First-principles data

Compound & Space group & Case & Method & Remark & Result \\
\hline
KAlS2 & C2 & - & PET-MAD-S 1.6 (machine-learned potential) & - & Hill shear modulus 7.92 GPa; polycrystalline Young's modulus (Hill) 20.71 GPa; isotropic Poisson ratio (VRH) 0.307; longitudinal sound velocity vl (polycrystalline) 3.993 km s⁻¹; transverse elastic wave velocity in the polycrystal 2.108 km s⁻¹; ΘD (elastic) 225.0 K \\
Ca2V3O8 & C2/m & biaxially strained by +1.5% in the (001) plane & SevenNet-l3i5 (machine-learned potential) & - & average volume per atom 12.7 Å^3/atom \\
C9H11ClN2O & P-1 & under 1.5 GPa & r²SCAN+D4 & doubtful & direction-averaged hole mass mh (harmonic mean) 1.700 mₑ \\
EuCu4Sn2 & I4/mcm & - & DFT-r2SCAN & - & calculated VBM–CBM gap 0.00 eV \\
Mg2SnGe2O8 & C2/m & - & SevenNet-0 (machine-learned potential) & - & E_f -2.00 eV/atom \\
Nb2PtAl3 & R-3m & - & DFT-HSE06 & - & calculated VBM–CBM gap 0.00 eV \\
rubidium cobalt trifluoride (RbCoF3) & P4/mmm & - & DFT-PBEsol & doubtful: it relaxed to a cell whose proportions differ from the given one's by over 8% & average volume per atom 13.5 Å^3/atom \\
Na2H11PO8 & Pmn21 & -1.5% uniaxial strain along [100] & rVV10 & - & ΔE vs. the undeformed cell 0.296 meV atom⁻¹; uniaxial stress (tension positive) -0.659 GPa \\
Ca6Fe2O & Fm-3m & - & PET-OMat-S (machine-learned potential) & - & bulk modulus 24 GPa \\
La2Ga2In2O & I4/mmm & - & DFT-r2SCAN & doubtful: the average over energy may be far from the value at the Fermi level itself, and can even change the other way & density of states N(E) averaged over approximately EF ± 0.2 eV 0.569 states/eV per atom \\
Zr3NbGa2C2 & P-6m2 & - & DFT-r2SCAN & - & E_f -0.81 eV/atom \\
MgZr4N5 & Immm & - & DFT-PBEsol & - & average volume per atom 11.6 Å^3/atom \\
FeIr7 & Fm-3m & - & optB88-vdW & not the ground state & net spin moment 0.40 μB per atom \\
Au3In2 & Fddd & - & PET-MAD-S 1.6 (machine-learned potential) & without LO-TO splitting & highest phonon wavenumber at q = 0 (without LO–TO splitting) 160 cm^-1 \\
C4H12F4O2Se2Sn2 & P-1 & under 0.5 GPa & rVV10 & - & calculated Eg^dir 3.703 eV \\
Zr6In2N & P4/mmm & - & DFT-PBEsol & - & average volume per atom 19.5 Å^3/atom \\
SrCaMgH6 & P3m1 & - & N12 & - & calculated Eg^dir 2.967 eV \\
ordered ScAs0.5Sb0.5 & P6_3/mmc & - & DFT-PBEsol & - & E_f -1.19 eV/atom \\
Zn8Si & I4/mmm & using the Cu8Si cell parameters & vdW-DF & doubtful: the k-mesh, or the interpolation on it, may be too coarse & density of states N(E) averaged over approximately EF ± 0.2 eV 0.236 states/eV per atom \\
C2H6Zn & P2_1/c & under 2 GPa & r²SCAN+D3(BJ) & - & calculated Eg^dir 4.901 eV \\
ThBi & R-3m & uniaxial strain ε = -1% along [0001] & OFR2 & - & average volume per atom 30.2 Å^3/atom \\
Nb2Ru7Co3 & Pm & - & SevenNet-0 (machine-learned potential) & without LO-TO splitting & highest phonon wavenumber at q = 0 (without LO–TO splitting) 259 cm^-1 \\
SrRu2Pb2 & I4/mmm & - & PBEsol+DMFT & - & largest screened d-shell local moment in the paramagnetic phase 0.162 Bohr magnetons; maximum instantaneous local moment of a d shell 1.484 Bohr magnetons; quasi-particle mass in units of the bare band mass 1.209 \\
Ta2NbWCo8 & P-4m2 & - & AM05 & - & reflectance R at λ = 589 nm 61.19 %; RI at 589 nm 2.820; extinction coefficient at 589 nm 3.804; RI at 193 nm 1.216; extinction coefficient at 193 nm 2.557 \\